With PBEsol on HSE06 geometries, we obtain for Ga on Si's site next to N on O's site in α-quartz SiO2 [P3221] (charge -1, spin 1/2, about C1 symmetry, nucleus: Si with 3 O at 1.62 to 1.63 Å and 1 N at 1.69 Å, 1.69 Å from the atom with the most spin) a site spin magnetisation (Voronoi-cell integration) of 0.019 electrons.

Calculations on a pair made of carbon incorporated on the silicon sublattice and a missing nitrogen atom in beta-N₄Si₃ (charge -2, spin 1/2, on the N site with 3 Si at a mean 1.74 Å, about C1 symmetry, nucleus: Si with 4 N at 1.72 to 1.77 Å, 3.05 Å from the atom with the most spin) with DD-PBE0 on HSE06 geometries yield a site spin magnetisation (Voronoi-cell integration) of 0.020 electrons.

Calculations on iron at an interstitial site in diamond cubic Si (charge +1, spin 3/2, about C3v symmetry, nucleus: Fe with 10 Si at 2.42 to 2.80 Å, part of the defect and with the most spin) with r2SCAN on HSE06 geometries yield a site spin magnetisation (Voronoi-cell integration) of 2.556 electrons.

Calculations on arsenic incorporated on the nitrogen sublattice in wurtzite AlN (charge +3, spin 1/2, about C1 symmetry, nucleus: Al with 4 N at 1.86 to 1.91 Å, 4.97 Å from the atom with the most spin) with PBEsol on HSE06 geometries yield a site spin magnetisation (Voronoi-cell integration) of 0.009 electrons.

With HSE06, we obtain for a pair made of nitrogen incorporated on the oxygen sublattice and a missing oxygen atom in α-Al₂O₃ (charge +2, spin 1/2, about C1 symmetry, nucleus: Al with 4 O at 1.75 to 1.96 Å and 1 N at 1.86 Å, 1.86 Å from the atom with the most spin) a site spin magnetisation (Voronoi-cell integration) of -0.004 electrons, a local s-channel spin population (PAW-sphere projection) of -0.004 electrons, a net p-electron spin within the atom's projector augmented-wave sphere of -0.005 electrons and a d-projected spin magnetization within the atom's PAW sphere of 0.001 electrons.

With HSE06, we obtain for Co on Si's site in 4H-SiC [P63mc] (4H polytype, charge 0, spin 1/2, on the hexagonal site of Si, about Cs symmetry, nucleus: Si with 4 C at 1.88 to 1.90 Å, 3.06 Å from the atom with the most spin, mean of 4 alike) (remark: may be spin-contaminated) a site spin magnetisation (Voronoi-cell integration) of 0.000 electrons, a local s-channel spin population (PAW-sphere projection) of 0.001 electrons and a d-projected spin magnetization within the atom's PAW sphere of -0.003 electrons.

With PBEsol on HSE06 geometries, we obtain for titanium at an interstitial site in monoclinic HfO₂ [P2₁/c] (charge +3, spin 1/2, about C1 symmetry, nucleus: Hf with 7 O at 1.99 to 2.34 Å and 1 Ti at 2.57 Å, 2.57 Å from the atom with the most spin) a site spin magnetisation (Voronoi-cell integration) of 0.084 electrons.

With DD-PBE0 on HSE06 geometries, we obtain for a vacancy of P in zinc-blende InP [F-43m] (charge 0, spin 1/2, about D2d symmetry, nucleus: P with 4 In at 2.55 to 2.57 Å, 2.57 Å from the atom with the most spin, mean of 8 alike) (remark: this charge is never the stable one; a mean over unlike nuclei or directions) a site spin magnetisation (Voronoi-cell integration) of 0.040 electrons.

With HSE06, we obtain for iron incorporated on the silicon sublattice in sinoite (N₂OSi₂) (charge -1, spin 5/2, about C1 symmetry, nucleus: Si with 1 O at 1.63 Å and 3 N at 1.67 to 1.74 Å, 2.98 Å from the atom with the most spin, mean of 2 alike) a site spin magnetisation (Voronoi-cell integration) of 0.014 electrons, a local s-channel spin population (PAW-sphere projection) of 0.002 electrons, a net p-electron spin within the atom's projector augmented-wave sphere of 0.004 electrons and a d-projected spin magnetization within the atom's PAW sphere of 0.005 electrons.

With PBEsol on HSE06 geometries, we obtain for a pair made of fluorine incorporated on the oxygen sublattice and fluorine at an interstitial site in indium gallium zinc oxide (InGaZnO₄) [P2/m] (Ga and Zn ordered in rows, charge +1, spin 1/2, on the O site with 2 Ga and 2 Zn at a mean 1.99 Å, about C1 symmetry, nucleus: F with 1 Ga at 1.91 Å and 2 Zn at 1.95 to 2.07 Å, part of the defect, 2.33 Å from the atom with the most spin) a site spin magnetisation (Voronoi-cell integration) of 0.020 electrons.

With DD-PBE0 on HSE06 geometries, we obtain for a missing germanium atom in zinc-blende GeSi (an ordered alloy, charge -3, spin 1/2, about C2v symmetry, nucleus: Si with 4 Ge at 2.41 to 2.46 Å, 4.39 Å from the atom with the most spin, mean of 2 alike) (remark: a lower, rearranged state exists; the state is in doubt) a site spin magnetisation (Voronoi-cell integration) of 0.042 electrons.

Calculations on a vacancy of O in HfSiO4 [I41/amd] (charge +1, spin 1/2, about Cs symmetry, nucleus: Hf with 7 O at 2.06 to 2.22 Å, 3.12 Å from the atom with the most spin) with PBEsol on HSE06 geometries (remark: this charge is never the stable one) yield a site spin magnetisation (Voronoi-cell integration) of 0.044 electrons.